Simulation summary

crystal  symmetry  system  theory  remark  HSE06 migration barrier of interstitial Cu along the lowest-energy path [eV]
calcite-type ScBO3  R-3c  ion: Cu, by: interstitial, directions: 1  a search for hops corrected in HSE06 (with a learned potential, which alone relaxed some or all structures)  -  0.47
Ba5Ta4O15  P63mc  ion: Cu, by: interstitial, directions: 1  HSE06 (on a learned potential's structures, which DFT didn't relax again where its forces were small, with any size correction from that potential's own relaxations, and in HSE06's lattice)  -  2.34
NaZn2AlO4  Pmn21  ion: Cu, by: interstitial, directions: 1  HSE06 (on a learned potential's structures, which DFT didn't relax again where its forces were small, with any size correction from that potential's own relaxations, and in HSE06's lattice)  -  0.69
DyPaO4  R-3m  -  a search for hops corrected in HSE06 (with a learned potential, which alone relaxed some or all structures)  -  1.38
Ca$_{2}$La$_{2}$Mn$_{2}$O$_{9}$  #150  ion: Cu, by: interstitial, directions: 1  HSE06 (on a learned potential's structures, which DFT didn't relax again where its forces were small, with any size correction from that potential's own relaxations, and in HSE06's lattice)  here with no correction for the supercell's size  2.14
AlO$_{3}$Sm  #167  ion: Cu, by: interstitial, directions: 1  a search for hops corrected in HSE06 (with a learned potential, which alone relaxed some or all structures)  here with no correction for the supercell's size  0.79
perovskite CaHfO$_{3}$  -  ion: Cu, by: interstitial, directions: 1  a search for hops corrected in HSE06 (with a learned potential, which alone relaxed some or all structures)  -  0.51
O$_{3}$RhSc  #161  ion: Cu, by: interstitial, directions: 1  HSE06 (on a learned potential's structures, which DFT didn't relax again where its forces were small, with any size correction from that potential's own relaxations, and in HSE06's lattice)  -  1.49
As$_{2}$Mg$_{3}$O$_{8}$  #212  ion: Cu, by: interstitial, directions: 1  HSE06 (on a learned potential's structures, which DFT didn't relax again where its forces were small, with any size correction from that potential's own relaxations, and in HSE06's lattice)  here with no correction for the supercell's size  1.28
MgZr2O5  Cmcm  ion: Cu, by: interstitial, directions: 1  a search for hops corrected in HSE06 (with a learned potential, which alone relaxed some or all structures)  -  1.12
Ni$_{2}$O$_{7}$Tb$_{2}$  #227  ion: Cu, by: interstitial, directions: 1  a search for hops corrected in HSE06 (with a learned potential, which alone relaxed some or all structures)  here with no correction for the supercell's size  2.36
Ce$_{2}$O$_{6}$Zr  #15  ion: Cu, by: interstitial, directions: 1  a search for hops corrected in HSE06 (with a learned potential, which alone relaxed some or all structures)  here with no correction for the supercell's size  1.77
Ni$_{2}$O$_{4}$Si olivine  -  ion: Cu, by: interstitial, directions: 1  HSE06 (on a learned potential's structures, which DFT didn't relax again where its forces were small, with any size correction from that potential's own relaxations, and in HSE06's lattice)  -  0.96
AsBiNiO$_{5}$  #2  -  HSE06 (on a learned potential's structures, which DFT didn't relax again where its forces were small, with any size correction from that potential's own relaxations, and in HSE06's lattice)  -  0.75
O$_{28}$Rb$_{6}$Ta$_{5}$V$_{5}$  #8  ion: Cu, by: interstitial, directions: 1  a search for hops corrected in HSE06 (with a learned potential, which alone relaxed some or all structures)  -  3.21
Zn2Ti3O8  P4332  ion: Cu, by: interstitial, directions: 1  HSE06 (on a learned potential's structures, which DFT didn't relax again where its forces were small, with any size correction from that potential's own relaxations, and in HSE06's lattice)  -  2.04
O$_{5}$Sn$_{2}$Zn  #63  ion: Cu, by: interstitial, directions: 1  HSE06 (on a learned potential's structures, which DFT didn't relax again where its forces were small, with any size correction from that potential's own relaxations, and in HSE06's lattice)  -  1.37
BLuO$_{5}$Si  #14  ion: Cu, by: interstitial, directions: 1  a search for hops corrected in HSE06 (with a learned potential, which alone relaxed some or all structures)  -  3.74
ilmenite-type GeMnO$_{3}$  #148  ion: Cu, by: interstitial, directions: 1  a search for hops corrected in HSE06 (with a learned potential, which alone relaxed some or all structures)  -  0.88
α-SrSiO3  C2/c  ion: Cu, by: interstitial, directions: 1  a search for hops corrected in HSE06 (with a learned potential, which alone relaxed some or all structures)  -  0.96
AlCrO$_{5}$Sr$_{2}$  #46  ion: Cu, by: interstitial, directions: 1  a search for hops corrected in HSE06 (with a learned potential, which alone relaxed some or all structures)  -  0.93
FLuO$_{5}$Ti$_{2}$  #62  ion: Cu, by: interstitial, directions: 1  HSE06 (on a learned potential's structures, which DFT didn't relax again where its forces were small, with any size correction from that potential's own relaxations, and in HSE06's lattice)  -  2.04